{"formula": "intermetallic La2AuZn", "sg": "P4/mmm", "case": "(110) face, slab thickness = 10.7 Å", "xc": "DFT (PBE)", "work function [eV]": 2.9}
{"formula": "magnesium iron nickel fluoride Mg2FeNiF8", "sg": "Immm", "xc": "SevenNet-l3i5 (machine-learned potential)", "bulk modulus [GPa]": 101}